We ran r²SCAN molecular dynamics on the recoil ejection of HfF5 from the surface of rearranged form of amorphous HfO2 with F, then modified (O replaced by 2 F: 5.0 per nm²) (kick along the outward normal to the group HfF5 as a whole with ligands that it shared with its neighbours, which has 2 Hf-F and 4 F-Hf bonds to the surface and whose Hf lies 1.82 Å below the highest atom, 1.19 nm² cell at 0 K, one trajectory after a recoil of 7.741 eV, the departing fragment being the kicked atoms with any ligands that hung on them, less any that have broken away) (remark: may be off, as the trajectory didn't conserve energy well; a learned potential made the glass) and found that its kinetic energy associated with the fragment's normal velocity at 401.03 fs is 0.43 eV, its kinetic energy associated with the fragment's normal velocity at 458.03 fs is 0.44 eV and its kinetic energy associated with the fragment's normal velocity at 542.03 fs is 0.46 eV.